With WC, we obtain for the V_Hf (q = 0) defect (site 3 of 3) in Hf3Zr4TiN8 [Cm] (48-atom supercell, referenced to the pure elements) (remark: doubtful: it includes the strain energy of another functional's geometry) a formation energy E_f of 2.99 eV.

With r2SCAN meta-GGA, we obtain for the V_Ge (q = 0) defect in Sr3PtGa3Ge2 [P31m] (27-atom supercell, referenced to the pure elements) a formation energy E_f of 0.43 eV.